Simulation summary

O vacancy close to the GaN(0001)/Al$_2$SiO$_5$ interface, 4.0 Å into the amorphous Al2SiO5 from interface 1, the Ga face, (0001), of GaN against Al2SiO5, at a site bonded to 2 Al + 1 Si, Fermi level at the VBM of GaN, against O2 molecules by HISS (remark: one site in one model; a nearby site is lower; a lower state of another sort isn't counted; not checked against measurements) -> formation energy, charge state 0 6.44 eV
Cl diffusion along the Σ13 (431)[-111] symmetric tilt grain boundary in fcc Cu by r²SCAN (remark: this method missed its lab check; may depend on the cell's width) -> E$_m$ of the Cl interstitial/interstitialcy along [$\bar{1}$11] 1.45 eV
amorphous In-Ga-O with In:Ga = 1:2, O atom (neighbours Ga at 2.11 Å (which has 5 O), In at 2.18 Å (6 O), In at 2.18 Å (6 O), In at 2.31 Å (5 O)), defect-free, melt-quenched sample 2, broadened by 1 eV, energy scale aligned to the experimental peak of ZnO by r2SCAN with a full core hole (remark: such values missed their lab check; a learned potential made the glass) -> O K-edge absorption threshold (taken at a cross-section of 0.25 Mb) 531.37 eV, intensity-weighted mean energy of the O K-edge absorption (528–548 eV) 538.08 eV, O K-edge XAS peak position (1st of 4 peaks) 533.5 eV, O K-edge absorption peak energy (2nd of 4 peaks) 535.1 eV, position of the 3rd of 4 oxygen K-edge X-ray absorption peaks 538.3 eV, energy of the 4th of 4 peaks in the oxygen K-edge X-ray absorption spectrum 545.9 eV
tetragonal strontium titanate, Cr replacing Ti, charge -1, spin 3/2, about C1 symmetry, nucleus: O with 2 Ti at 1.89 to 2.03 Å and 3 Sr at 2.71 to 2.78 Å, 4.31 Å from the atom with the most spin, mean of 2 alike by HSE (remark: some of the distortion may be the host's own; its structure isn't quite that of the measured centre) -> ¹⁷O principal hyperfine coupling constant (smallest in magnitude) 0.15 MHz, principal component of A(¹⁷O) with the second-largest magnitude 0.15 MHz, ¹⁷O principal hyperfine coupling constant (largest in magnitude) -0.54 MHz, core spin-polarisation contribution to A$_{iso}$(¹⁷O) 0.07 MHz
OCH$_3$-functionalized α-cristobalite SiO$_2$(101) (4.9 groups/nm²), O atom (in CO; bonded to C) of reacted CO (turned into C2H3O (with CH3 from the slab, on O)), coverage 0.61 × 10¹⁴ cm⁻² by PBEsol ΔSCF on r2SCAN+rVV10 geometries (remark: not checked against measurements; other products may be lower) -> E$_B$(O 1s) − E$_B$(O 1s, O bonded to C in CO gas) -6.13 eV
InGaZnO$_4$ (amorphous, low density, 4.75 g/cm³), O atom (neighbours In at 2.08 Å (which has 4 O), In at 2.09 Å (5 O), In at 2.13 Å (3 O); 2.43 Å from the defect) at an O vacancy (charge 0; the missing O was bonded to 2 In and 1 Ga; nearest metals In at 1.5 Å, Ga at 1.7 Å, Zn at 2.5 Å, In at 2.7 Å and Ga at 3.0 Å) by HSE06 on r2SCAN geometries (remark: such values missed their lab check; a learned potential made the glass; includes a lasting rearrangement of the glass) -> ¹⁷O quadrupole coupling constant (C_Q) 5.91 MHz, EFG tensor asymmetry 0.36
IM2 in H2O-driven scission of the Si–O bond of the SiO$_2$ model cluster Si(OH)F$_2$–OSiH$_3$ in water, 2 further explicit waters, in pure water, associative path; at this point: adduct by B3LYP-D4/C-PCM -> silicon–oxygen separation along the bond to the leaving group 1.873 Å
gallium nitride, Fe–Li defect pair (Fe$_{Ga}$–Li$_{i}$), charge +1, spin 5/2, about Cs symmetry, nucleus: N with 3 Ga at 1.94 to 1.95 Å and 1 Fe at 1.97 Å, 1.97 Å from the atom with the most spin by r2SCAN on HSE06 geometries -> ¹⁴N nuclear quadrupole coupling constant -0.66 MHz, net unpaired spin inside the atomic Voronoi polyhedron 0.189 electrons
amorphous In-Ga-O with In:Ga = 3:1, In atom (bonded to 6 O at 2.12 to 2.36 Å), non-defective cell, melt-quench realization 5 by r²SCAN (remark: such values missed their lab check, which had only other elements; a learned potential made the glass) -> C_Q (e²qQ/h) of ¹¹⁵In -155 MHz, EFG tensor asymmetry 0.78
θ-alumina [C2/m], F–N defect pair (F$_{O}$–N$_{O}$), charge -1, spin 1/2, on the O site with 3 Al at a mean 1.83 Å and the O site with 4 Al at a mean 1.93 Å, about C1 symmetry, nucleus: O with 3 Al at 1.77 to 1.79 Å, 1.77 Å from the atom with the most spin by r2SCAN on HSE06 geometries (remark: this charge is never the stable one; in a test radical the isotropic part was over 25% off the all-electron value) -> isotropic ¹⁷O hyperfine constant A$_{iso}$ -162 MHz, anisotropic ¹⁷O hyperfine coupling constant b (A∥ = a + 2b) -11.4 MHz
Mg/Zr co-substituted wurtzite AlN with cation-site fractions of 8.33% Mg and 8.33% Zr, (0001) film, ε$_{xx}$ = ε$_{yy}$ = 0%, single SQS cell (Al$_{40}$Mg$_4$Zr$_4$N$_{48}$) by r2SCAN+rVV10 -> average Bader charge of Mg 1.70 e
ZrO$_2$ on SiO$_2$/Si(001), Si atom (bonded to 1 O at 1.70 Å and 2 Si at 2.42 to 2.43 Å; 0.0 Å from the defect's centre; 0.1 Å into the Si from the Si/SiO2 interface at the channel's lower face) at a Si dangling bond (backed by two Si and one O) (charge -1; 0.1 Å into the Si from the Si/SiO2 interface at the channel's lower face) in a stack by PBEsol ΔSCF on HSE06 geometries (remark: atoms' shifts narrowly missed their lab check; one small model of the interface; the frozen core made Si's shifts 12% too large in test molecules) -> Si 2p binding energy shift with respect to the same atom without the defect -1.37 eV, Si 2p chemical shift due to initial-state effects, relative to the same atom in the defect-free system -1.03 eV, contribution of final-state screening to the silicon 2p XPS shift compared with the same atom without the defect -0.34 eV
TiN(100) (clean surface), C atom (in C6H18N3Sn; bonded to 3 H and N; one of 6 alike) of the adsorbed product of the step Sn(NMe2)4 → Sn(NMe2)3* + NMe2*, coverage 0.86 × 10¹⁴ cm⁻² by r2SCAN on r2SCAN+rVV10 geometries (remark: the product may have lower forms; the hole is probably overscreened in this small cell) -> Bader charge of C with the core hole (hole charge included) -0.83 e, adsorbate's uptake of Bader electrons in response to core ionisation (overstates the charge transfer) 0.53
interstitial H near the interface of nitrided SiO2 on Si(110), 0.5 Å into the amorphous SiO2 from interface 1, bonded to 1 N at charge +1, bonded to 1 Si at charge -1 by HSE (remark: one site in one model; one charge is only metastable; this method missed its lab check; includes rebonding) -> ΔQ (+1/-1) 5.2 amu^½ Å
crystalline ZnCl$_2$ [Pna21], etch reaction ZnCl2(s) + 2 H2O(g) → Zn(OH)2(g) + 2 HCl(g) by r2SCAN+rVV10 -> energy change of the overall reaction per etched atom 3.55 eV
one adsorbed cobalt atom at a step with a triangular microfacet (B type) on the (111) surface of iridium by r2SCAN+rVV10 -> energy at the lower step edge relative to the terrace -0.817 eV